Calculated properties

| Crystal | Symmetry | Case | Method | Remark | Result |
|---|---|---|---|---|---|
| Ba₂Cu₃AgO₄ | C2/m | - | PBEsol+D3(BJ) | - | volume 16 Å^3/atom |
| ordered Ga₀.₅Al₀.₅As₀.₅Sb₀.₅ | R3m | - | PET-MAD-S 1.6 (machine-learned potential) | - | lowest q = 0 optical phonon frequency ν_opt (minus sign if imaginary) 42.49 1/cm |
| MgLaIrGe₂ | - | (100)-oriented slab, about 12 Å thick, with yttrium in place of the outermost lanthanum | HSE | - | electronic DOS in a window of about ±0.2 eV centered on the Fermi energy 0.371 states/eV per atom |
| LaZr2Ir2 | I4/mmm | (100) surface, 4.5 Å film | HSE | - | computed band-gap energy 0.0 eV |
| ordered CdS₀.₅Te₀.₅ | R3m | (112̄0) surface, film thickness 6.5 Å | HSE | - | computed min. direct gap 2.357 eV |
| HfPdCu | P4/mmm | - | optPBE-vdW | - | volume 16 Å^3/atom |
| Pt₃S₂Se₂Te₂ | Cm | - | r²SCAN+D3(BJ) | - | length of lattice vector a 19.57 Å; unit-cell parameter b 3.760 Å; lattice parameter c 5.256 Å |
| Ta₂RuFe₃ | P6₃/mmc | (101̄0) surface, film thickness 12.4 Å | HSE | - | electronic DOS in a window of about ±0.2 eV centered on the Fermi energy 0.562 states/eV per atom; spin polarization P close to the Fermi level 6.74 %; largest single-site spin moment (m_max) 3.428 μB |
| ordered In₀.₅Al₀.₅P₀.₅Sb₀.₅ | Pmc2₁ | neutral vacancy on the indium sublattice (V_In), relative to the pure elements, supercell of 32 atoms | GGA-PBEsol | doubtful | formation enthalpy 2.0 eV |
| Ga₇CuTe₉ | P1 | long dopant–dopant distance | GGA-PBEsol | - | d_min(Cu–Cu) 4.400 Å |
| ScBi₂SbSe₆ | - | phosphorus substituting for selenium (P_Se) (site 2 of 6) in a sheet, sublattice concentration 1/24 | r²SCAN | doubtful | M_tot per cell 0.498 μB; largest single-site spin moment (m_max) 0.069 μB |
| Ba2WInO6 | Fm-3m | - | BLYP | - | electronic DOS in a window of about ±0.4 eV centered on the Fermi energy 0.592 states/eV per atom |
| RbCl₂ | I4/mmm | - | HSE | - | formation energy per atom -1.4 eV atom⁻¹ |
| ordered Mg₀.₅Cd₀.₅Se₀.₂₅Te₀.₇₅ | R3m | neutral selenium interstitial (Seᵢ), relative to the pure elements, supercell of 32 atoms | r²SCAN | - | formation enthalpy 1.2 eV |
| Ca4AlSn3 | I4/mcm | - | HSE | doubtful: it includes the strain energy of another functional's geometry | formation energy per atom -0.6 eV atom⁻¹ |
| Zr₂IrPtSi₂ | Pmn2₁ | (100) surface, film thickness 7.8 Å | r²SCAN | - | average nearest-neighbor distance ⟨d_NN⟩ 2.495 Å; geometric slab thickness excluding atomic radii 6.304 Å; shortest nearest-neighbor distance 2.327 Å |